Formula & Space group & Case & Method & Remark & Cl 2p binding energy minus that of chlorine substituting for sulfur in charge state +1 [eV] \\
\hline
2H-WS2 & No. 194 & substitutional chlorine on the sulfur site complexed with substitutional niobium on the tungsten site, 2H polytype, at the measured lattice, charge 0, atom: Cl with 2 W at 2.47 Å, 1 Nb at 2.50 Å and 4 S at 3.14 to 3.17 Å, part of the defect & PBEsol ΔSCF on r²SCAN geometries & such values missed their lab check, which had only other elements & -0.63 \\